First-principles data

formula, case, theory, remark, result
Cu2O(100) with 5.6 bridging OH per nm² (a model of copper's native oxide), "reaction O-H* + Hf(NMe2)4 → O-Hf(NMe2)3* + HNMe2 (Hf(NMe2)4 = tetrakis(dimethylamido)hafnium) at a full inhibitor layer of 3-hexyne (bound by hexyne + H* → C6H11*; 2.8 per nm²), less one molecule per cell,, 1.43 nm² cell", r2SCAN+rVV10, not checked against measurements, transition-state energy (relative to the separated reactants) -0.32 eV; activation barrier (from the adsorbed state) 0.52 eV; reaction energy (from the separated reactants to the adsorbed products) -1.34 eV; reaction energy (from the separated reactants to the separated products) -0.93 eV
electron-induced loss of a singly charged chlorine cation from gas-phase B(GeH3)Cl2 leaving neutral B(GeH3)Cl and 2 free electrons, -, ωB97M-V//ωB97X-D3(BJ), not checked against measurements, thermochemical threshold energy at 0 K 18.15 eV
amorphous HfO2 surface with an OH density of 6.7 nm⁻², "(1,3-cyclohexadiene)(p-cymene)ruthenium adsorbed, simulation cell cross-section 1.19 nm²", r2SCAN+rVV10, not checked against measurements; one patch of a glass that a learned potential made, molecular adsorption energy (negative if bound) -1.44 eV
a-In–Ga–Zn–O with cation ratio In:Ga:Zn = 2:2:1, "Zn atom (bonded to 4 O at 1.95 to 2.01 Å), quenched structure 7, no defects", DFT-r2SCAN, "such values missed their lab check; a learned potential made the glass; the sign means little, as η is near 1", quadrupole coupling C_Q of ⁶⁷Zn -11.8 MHz; field-gradient asymmetry η 0.91
2H-AlN, "Sb interstitial defect (Sb_{i}), at the global minimum of its migration energy profile", DFT-r2SCAN, depends on the cell's size; a rival form or path lies close; not checked against measurements, "lowest principal value of the elastic dipole (positive if it expands the crystal) (charge -1, Fermi level at the valence band top) 31.6 eV; middle principal value of the elastic dipole (positive if it expands the crystal) (charge -1, Fermi level at the valence band top) 38.6 eV; highest principal value of the elastic dipole (positive if it expands the crystal) (charge -1, Fermi level at the valence band top) 47.0 eV"
"BuPO3H2 adsorbed on Mo(110), with half a layer of O in threefold hollows (2×1)", "coverage 0.55 per nm², intact", rev-vdW-DF2, "not checked against measurements; at best metastable, as a reacted form is lower in r2SCAN+rVV10", adsorption energy (negative if bound) -2.17 eV
lanthanum-doped wurtzite GaN (16.7% of cation sites), "(0001) film, biaxial strain ε = -3%, one Ga40La8N48 quasirandom cell, lowest-lying unconstrained +P to −P path found, 48 f.u.", r2SCAN+rVV10, not checked against measurements, switching barrier 74.1 meV per formula unit
the gas-phase abstraction RhCl(CO)2 + SiH3 → Rh(CO)2 + SiH3Cl, -, PW6B95-D3(BJ)//ωB97X-D3(BJ), the same calculation in ωB97M-V missed its lab check on activation energies; the saddle lies below the separated products, "activation enthalpy at 298 K (from separated reactants, doublet path) -145.8 kJ/mol"